Calculated properties

DFT-r2SCAN gives an O atom (bonded to 4 Ga; 2.83 Å from the defect) at an O vacancy holding two H (charge 0; as two H on metals; the missing O was bonded to 3 Ga; nearest metals Ga at 1.9 Å, Ga at 2.1 Å, Ga at 2.6 Å, Ga at 3.0 Å and Ga at 3.4 Å) in amorphous Ga-Zn oxide (Ga:Zn = 5:1) (remark: such values missed their lab check; a learned potential made the glass) a ¹⁷O quadrupolar coupling constant C_Q of 3.05 MHz and an asymmetry parameter η of the electric field gradient tensor of 0.65.

HSE06 on r2SCAN geometries gives an O atom (neighbours Ga at 1.77 Å (which has 4 O), In at 2.13 Å (4 O), In at 2.14 Å (6 O); 2.95 Å from the defect) at an O vacancy (charge 0; the missing O was bonded to 3 Ga; nearest metals Ga at 1.5 Å, In at 2.2 Å, Ga at 2.8 Å, Ga at 2.9 Å and Ga at 3.4 Å) in amorphous ternary oxide containing indium and gallium in a mole ratio of 1 to 2 (remark: such values missed their lab check; a learned potential made the glass) a ¹⁷O quadrupolar coupling constant C_Q of 4.61 MHz and an asymmetry parameter η of the electric field gradient tensor of 0.69.

HSE06 on r2SCAN geometries predicts that an O atom (bonded to 3 Ga at 1.80 to 2.18 Å) in a-InGaZnO (In:Ga:Zn = 1:4:1) (pristine structure from quench run 7) (remark: such values missed their lab check; a learned potential made the glass) has a ¹⁷O quadrupolar coupling constant C_Q of 5.53 MHz.

HSE06 on r2SCAN geometries gives an O atom (bonded to 1 In, 2 Ga and 1 Zn at 1.92 to 2.28 Å) in a-InGaZnO (In:Ga:Zn = 2:3:1) (pristine structure from quench run 6) (remark: such values missed their lab check; a learned potential made the glass) a ¹⁷O quadrupolar coupling constant C_Q of 2.57 MHz.

HSE06 on r2SCAN geometries predicts that an O atom (bonded to 2 In and 2 Ga; 3.70 Å from the defect) at an O vacancy (charge +2; the missing O was bonded to 3 In and 1 Ga; nearest metals Ga at 1.8 Å, In at 2.1 Å, In at 2.1 Å, In at 2.6 Å and Ga at 3.8 Å) in amorphous In-Ga oxide (In:Ga = 2:1) (remark: such values missed their lab check; a learned potential made the glass; includes a lasting rearrangement of the glass) has a ¹⁷O quadrupolar coupling constant C_Q of -1.47 MHz.

LAK on r2SCAN geometries gives an O atom (bonded to 1 In and 2 Ga; 3.74 Å from the defect) at interstitial H (charge -1; as H on metal; nearest metals In at 1.7 Å, Ga at 1.8 Å, Ga at 2.5 Å, Zn at 3.1 Å and Ga at 3.4 Å) in a-InGaZnO (In:Ga:Zn = 1:2:1) (remark: such values missed their lab check; a learned potential made the glass; usually not the lowest form at this charge; includes a lasting rearrangement of the glass) a ¹⁷O quadrupolar coupling constant C_Q of 3.67 MHz.

DFT-r2SCAN predicts that an O atom (bonded to 4 In at 2.08 to 2.25 Å) in amorphous ternary oxide containing indium and gallium in a mole ratio of 3 to 1 (pristine structure from quench run 5) (remark: such values missed their lab check; a learned potential made the glass; the sign means little, as η is near 1) has a ¹⁷O quadrupolar coupling constant C_Q of 2.26 MHz and an asymmetry parameter η of the electric field gradient tensor of 0.95.

DFT-r2SCAN gives an O atom (bonded to 3 In at 2.10 to 2.14 Å) in amorphous In-Ga-Zn oxide (In:Ga:Zn = 3:1:1) (defect-free, quenched sample 8) (remark: such values missed their lab check; a learned potential made the glass) a ¹⁷O quadrupolar coupling constant C_Q of 4.42 MHz and an asymmetry parameter η of the electric field gradient tensor of 0.47.

HSE06 on r2SCAN geometries predicts that an O atom (bonded to 2 In and 1 Ga; 3.26 Å from the defect) at an O vacancy holding one H (charge +1; as H on metal; the missing O was bonded to 3 In and 1 Zn; nearest metals In at 1.8 Å, Zn at 2.0 Å, In at 2.2 Å, Ga at 3.5 Å and Zn at 3.7 Å) in amorphous In-Ga-Zn oxide (In:Ga:Zn = 2:1:2) (remark: such values missed their lab check; a learned potential made the glass; includes a lasting rearrangement of the glass) has a ¹⁷O quadrupolar coupling constant C_Q of 5.72 MHz.

DFT-r2SCAN predicts that an O atom (bonded to 1 Ga and 3 Zn; 3.06 Å from the defect) (the higher in coupling of 2 such) at interstitial H (charge -1; as H on metal; nearest metals Zn at 1.6 Å, In at 1.9 Å, Ga at 2.5 Å, Ga at 3.0 Å and Ga at 3.4 Å) in a-InGaZnO (In:Ga:Zn = 1:1:2) (remark: such values missed their lab check; a learned potential made the glass; usually not the lowest form at this charge; includes a lasting rearrangement of the glass) has a ¹⁷O quadrupolar coupling constant C_Q of -1.36 MHz and an asymmetry parameter η of the electric field gradient tensor of 0.79.

HSE06 on r2SCAN geometries predicts that an O atom (bonded to 4 Zn; 2.97 Å from the defect) at an O vacancy holding one H (charge +1; as H on metal; the missing O was bonded to 1 Ga and 2 Zn; nearest metals Zn at 1.8 Å, Ga at 1.8 Å, Ga at 2.8 Å, Zn at 2.9 Å and Zn at 3.4 Å) in a-InGaZnO (In:Ga:Zn = 1:3:6) (remark: such values missed their lab check; a learned potential made the glass; the sign means little, as η is near 1) has a ¹⁷O quadrupolar coupling constant C_Q of 1.07 MHz.

DFT-r2SCAN predicts that an O atom (bonded to 2 In, 1 Ga and 1 Zn; 3.42 Å from the defect) at an O vacancy with one H 3.4 Å away (charge -1; as H on metal; the missing O was bonded to 3 In and 1 Ga; the metals nearest to the vacant site are Ga at 1.5 Å, Zn at 1.9 Å, Ga at 2.2 Å, Zn at 3.2 Å and Ga at 3.3 Å) in glassy InGaZnO4 (remark: such values missed their lab check; a learned potential made the glass; metals trap two of the electrons, and in HSE06 such forms are almost never as stable as charge +1; the sign means little, as η is near 1) has a ¹⁷O quadrupolar coupling constant C_Q of -2.16 MHz and an asymmetry parameter η of the electric field gradient tensor of 0.94.